Computed values

DFT (PBE) predicts that Sc2Si3N4O3 (space group P-42_1m, no. 113) has a formation energy of -1.90 eV/atom.

DFT (LDA) gives Ga8MgNa (space group C2/m, no. 12) (remark: doubtful: it includes the strain energy of another functional's geometry) a formation energy of -0.10 eV/atom.

DFT (PBE) gives InVLi2O4 (space group P2/m, no. 10) a formation energy of -1.92 eV/atom.

PET-MAD-S 1.6 (machine-learned potential) predicts that SnGe (space group P63mc) has a formation energy of 0.03 eV/atom.

MACE-MPA-0 (machine-learned potential) gives ZnTi (space group P-6m2, no. 187) a formation energy of 0.00 eV/atom.

MACE-MPA-0 (machine-learned potential) gives Lu2YScO6 (space group R32, no. 155) a formation energy of -3.57 eV/atom.

DFT (r2SCAN) gives Ga4NPAs2 (space group R3m, no. 160) (remark: doubtful: it includes the strain energy of another functional's geometry) a formation energy of -0.28 eV/atom.

PBE+U predicts that SrEu4Se5 (space group C2/m, no. 12) has a formation energy of -2.28 eV/atom.

DFT (PBE) gives RbLiTi4O8 (space group F-43m) a formation energy of -2.61 eV/atom.

DFT (r2SCAN) gives PtRb2Si2 (space group P-3m1, no. 164) a formation energy of -0.09 eV/atom.

DFT (PBE) predicts that NiCo3Si8 (space group R-3m, no. 166) has a formation energy of -0.43 eV/atom.

rev-vdW-DF2 predicts that W2S3Te (space group P-3m1, no. 164) (remark: doubtful: it includes the strain energy of another functional's geometry) has a formation energy of -0.68 eV/atom.

SevenNet-0 (machine-learned potential) predicts that In8P3As5 (space group Pm, no. 6) (Pm order with 46% unlike pairs) has a formation energy of -0.22 eV/atom.

DFT (r2SCAN) predicts that Sr2RuNbO6 (space group C2/m) (remark: doubtful: it includes the strain energy of another functional's geometry) has a formation energy of -2.65 eV/atom.

revPBE+D3(BJ) predicts that BeHg4SeTe4 (space group R3m, no. 160) has a formation energy of -0.04 eV/atom.

AM05 predicts that AlScN2 (space group P4/mmm, no. 123) has a formation energy of -1.64 eV/atom.

DFT (r2SCAN) predicts that PbGeO4 (space group I4_1md, no. 109) (remark: doubtful: it includes the strain energy of another functional's geometry) has a formation energy of -1.34 eV/atom.

PET-OMat-S (machine-learned potential) gives Cd2Mg3S4Te (space group R3m) a formation energy of -1.01 eV/atom.

DFT (PBEsol) gives PbFe2CaO6 (space group P4/mmm, no. 123) (remark: doubtful: it includes the strain energy of another functional's geometry) a formation energy of -1.65 eV/atom.

DFT (PBEsol) predicts that NbHf2IrO8 (space group Cmm2, no. 35) (remark: doubtful: it includes the strain energy of another functional's geometry) has a formation energy of -2.62 eV/atom.

PET-OMAD-S (machine-learned potential) gives ZrSi2C2Sn (space group P3m1, no. 156) a formation energy of 0.27 eV/atom.

SCAN predicts that TaWCrAsP2 (space group Cm) (remark: doubtful: it includes the strain energy of another functional's geometry) has a formation energy of -0.37 eV/atom.

DFT (PBEsol) predicts that Nb2Si3C3Sn2 (space group R3m) (remark: doubtful: it includes the strain energy of another functional's geometry) has a formation energy of 0.40 eV/atom.

DFT (PBE) gives Fe3N (space group P6322) (remark: doubtful) a formation energy of -0.03 eV/atom.